Calculated properties

SnZnSe$_2$ (space group R3m, #160)
functional: r2SCAN+D3(BJ)
minimum optical phonon frequency ω$_{min}$ at the Γ point (imaginary modes negative): 38.22 1/cm

LaIr2As2 (space group P4/nmm), (110) surface, 8.7 Å film
functional: PW91
average DOS within approximately ±0.2 eV of the Fermi level: 0.528 states/eV per atom